Computed values

crystal; symmetry; case; functional; remark; result
BiSnPt2; Pmmn, #59; (001) face, 14.8 Å film; PBEsol; doubtful; average DOS within approximately ±0.2 eV of the Fermi level 0.455 states/eV per atom
Au2CaSi2; -; slab model of the (100) surface, about 11 Å thick, with Ag for the outermost Au; OFR2; -; average DOS within approximately ±0.2 eV of the Fermi level 0.385 states/eV per atom
Ni2TaS3; P2_1/m, #11; two-dimensional crystal, 2 layers; MS-PBEl; -; average DOS within approximately ±0.2 eV of the Fermi level 0.648 states/eV per atom
SmNaSe2; R-3m, #166; -; HSE06; -; "average DOS within approximately ±0.2 eV of the Fermi level 0.775 states/eV per atom; degree of spin polarisation around EF 98.39 %; largest local spin magnetic moment μ_spin 5.345 Bohr magnetons"
SnRu2Mg2; P4/mbm, #127; (100) face, 6.6 Å film; SG4; -; average DOS within approximately ±0.2 eV of the Fermi level 1.010 states/eV per atom
MoLaO4; C2/c, #15; (010) face, 17.2 Å film; PBEsol; -; "average DOS within approximately ±0.2 eV of the Fermi level 0.309 states/eV per atom; degree of spin polarisation around EF 81.68 %; largest local spin magnetic moment μ_spin 0.814 Bohr magnetons"
NiCu; Pnma; (100) surface, 3.5 Å film; HSEsol; -; "average DOS within approximately ±0.2 eV of the Fermi level 0.227 states/eV per atom; degree of spin polarisation around EF -16.77 %; largest local spin magnetic moment μ_spin 0.928 Bohr magnetons"
Ag2Pt; -; slab model of the (10-11) surface, about 11 Å thick ({511} on the underlying cubic axes), with Au for the outermost Ag; r2SCAN; -; average DOS within approximately ±0.2 eV of the Fermi level 0.365 states/eV per atom
IrCr; P-6m2, #187; (11-20) face, 6.6 Å film; LDA; -; average DOS within approximately ±0.2 eV of the Fermi level 1.139 states/eV per atom
Y5PtTe4; I4/mmm; (110) surface, 11.9 Å film; HSE06; -; average DOS within approximately ±0.2 eV of the Fermi level 0.423 states/eV per atom
TaMoS3Se; Cm; sheet, 3 layers; LDA; -; average DOS within approximately ±0.2 eV of the Fermi level 0.500 states/eV per atom
Al5Co4V; P4/mmm, #123; (110) face, 7.9 Å film; HSE06; -; average DOS within approximately ±0.2 eV of the Fermi level 0.313 states/eV per atom
CoTi3S6; R-3, #148; (11-20) face, 11.5 Å film; MVS; -; average DOS within approximately ±0.2 eV of the Fermi level 0.516 states/eV per atom
InCuPdTi; F-43m, #216; -; HSE06; -; "average DOS within approximately ±0.2 eV of the Fermi level 0.345 states/eV per atom; mean magnitude of the group velocity on the Fermi surface 4.293 10⁵ m/s"
Al7Ga2W2; C2/m, #12; (010) face, 8.1 Å film; HSE06; -; average DOS within approximately ±0.2 eV of the Fermi level 0.449 states/eV per atom
VPt8; -; (110) film, about 12 Å thick, with Au for the outermost Pt; HSE06; -; average DOS within approximately ±0.2 eV of the Fermi level 0.459 states/eV per atom